Computed values

amorphous InGaZnO4 of low density (4.75 g/cm³), Ga atom (bonded to 4 O; 2.94 Å from the defect) at interstitial H (charge -1; as a hydroxyl; nearest metals Zn at 2.5 Å, In at 2.8 Å, Ga at 2.9 Å, In at 2.9 Å and Ga at 3.5 Å) by HSE06 on r²SCAN geometries (remark: such values missed their lab check; a learned potential made the glass; it may ionize in a larger cell; metals trap two of the electrons, and in HSE06 such forms are almost never as stable as charge +1; includes a lasting rearrangement of the glass) -> C_Q(⁷¹Ga) -8.3 MHz